Simulation summary

When SrSnO3 with the perovskite structure ((001) film at 0% biaxial strain, space group Pnma) is calculated with PBEsol (remark: not checked against measurements), the strain energy relative to the stress-free cell is 0.0 meV per formula unit and the mean in-plane stress (positive if tensile) is 0.1 GPa.
We ran LDA on Zr-alloyed SrTiO3 perovskite with 1 Zr on the Ti sublattice per 4 formula units ((111) film at -2% biaxial strain, space group P1) (remark: not checked against measurements; for one orientation of the dopants) and found that its strain energy relative to the stress-free cell is 48.4 meV per formula unit and its mean in-plane stress (positive if tensile) is -6.7 GPa.
When the anatase modification of TiO2 ((001) film strained 50% of the way to the lattice of SrVO3, space group I41/amd) is calculated with r²SCAN+rVV10 (remark: not checked against measurements), the strain energy relative to the stress-free cell is 2.2 meV per formula unit, the mean in-plane stress (positive if tensile) is 1.8 GPa and the imposed biaxial strain (positive if tensile) is 0.58 %.
When Be-doped rock-salt MgO (2 Be replacing Mg in 16 formula units) (one quasi-random cell, (111) film at 0% biaxial strain, space group Cm) is calculated with LDA (remark: not checked against measurements), the strain energy relative to the stress-free cell is 0.0 meV per formula unit and the mean in-plane stress (positive if tensile) is 0.0 GPa.
When Ba-alloyed SrTiO3 perovskite with 4 Ba on the Sr sublattice per 8 formula units (one quasi-random cell, (001) film clamped to the lattice of SrVO3, space group P42mc) is calculated with r²SCAN+rVV10 (remark: not checked against measurements; for one orientation of the dopants), the strain energy relative to the stress-free cell is 103.5 meV per formula unit, the mean in-plane stress (positive if tensile) is -8.4 GPa and the imposed biaxial strain (positive if tensile) is -3.34 %.
When TiO2 with a rutile-type crystal structure ((001) film clamped to the lattice of WO2, space group I-4) is calculated with PBEsol (remark: not checked against measurements), the strain energy relative to the stress-free cell is 168.2 meV per formula unit, the mean in-plane stress (positive if tensile) is 8.6 GPa and the imposed biaxial strain (positive if tensile) is 6.46 %.
When Ca-alloyed SrTiO3 perovskite with 4 Ca on the Sr sublattice per 8 formula units (one quasi-random cell, (001) film at +3% biaxial strain, space group Pm) is calculated with r²SCAN+rVV10 (remark: not checked against measurements; the perovskite cell's tilts and polarity may come from its cation order; for one orientation of the dopants), the strain energy relative to the stress-free cell is 60.8 meV per formula unit.
We ran PBEsol on SrTiO3 with the perovskite structure ((111) film clamped to the lattice of LaNiO3, space group C2/m) (remark: not checked against measurements) and found that its strain energy relative to the stress-free cell is 78.5 meV per formula unit, its mean in-plane stress (positive if tensile) is -9.2 GPa and its imposed biaxial strain (positive if tensile) is -2.50 %.
When Ruddlesden-Popper Sr3Ti2O7 ((001) film at +3% biaxial strain, space group Cmc21) is calculated with PBEsol (remark: not checked against measurements), the strain energy relative to the stress-free cell is 188.9 meV per formula unit and the mean in-plane stress (positive if tensile) is 5.2 GPa.
When a rutile TiO2 supercell (8 formula units) containing 1 oxygen vacancy and 2 Sc substituting for Ti (lowest arrangement found, (110) film clamped to the lattice of MoO2, space group Cm) is calculated with PBEsol (remark: not checked against measurements; for one orientation of the dopants), the strain energy relative to the stress-free cell is 241.2 meV per formula unit, the mean in-plane stress (positive if tensile) is -2.8 GPa, the strain imposed on the film's plane through the basal lattice constant (positive if tensile) is 4.28 % and the strain imposed on the film's plane through lattice constant c (positive if tensile) is -8.86 %.
We ran PBEsol on a rutile TiO2 supercell (8 formula units) containing 1 oxygen vacancy and 1 Mg substituting for Ti (lowest arrangement found, (001) film at -2% biaxial strain, space group Cm) (remark: not checked against measurements) and found that its strain energy relative to the stress-free cell is 23.7 meV per formula unit and its mean in-plane stress (positive if tensile) is -6.2 GPa.
When SrTiO3 with the perovskite structure ((111) film clamped to the lattice of SrVO3, space group P-1) is calculated with LDA (remark: not checked against measurements), the strain energy relative to the stress-free cell is 54.2 meV per formula unit, the mean in-plane stress (positive if tensile) is -7.9 GPa and the imposed biaxial strain (positive if tensile) is -2.01 %.
When TiO2 in the rutile structure with Hf occupying 1 of the Ti sites in 8 formula units ((110) film clamped to the lattice of SnO2, space group Cm) is calculated with r²SCAN+rVV10 (remark: not checked against measurements; functionals give different space groups; for one orientation of the dopants), the strain energy relative to the stress-free cell is 197.4 meV per formula unit, the mean in-plane stress (positive if tensile) is 14.4 GPa, the strain imposed on the film's plane through the basal lattice constant (positive if tensile) is 2.74 % and the strain imposed on the film's plane through lattice constant c (positive if tensile) is 7.18 %.
When perovskite SrTiO3 ((110) film at -3% biaxial strain, space group Imm2) is calculated with PBEsol (remark: not checked against measurements), the strain energy relative to the stress-free cell is 108.5 meV per formula unit and the mean in-plane stress (positive if tensile) is -10.8 GPa.
We ran LDA on rock-salt MgO with 1 Be for Mg in 16 formula units ((001) film clamped to the lattice of TiN, space group Cm) (remark: not checked against measurements) and found that its strain energy relative to the stress-free cell is 1.5 meV per formula unit, its mean in-plane stress (positive if tensile) is 2.1 GPa and its imposed biaxial strain (positive if tensile) is 0.66 %.
We ran PBEsol on SrHfO3 with the perovskite structure ((001) film at +3% biaxial strain, space group Pnma) (remark: not checked against measurements) and found that its strain energy relative to the stress-free cell is 120.8 meV per formula unit and its mean in-plane stress (positive if tensile) is 9.4 GPa.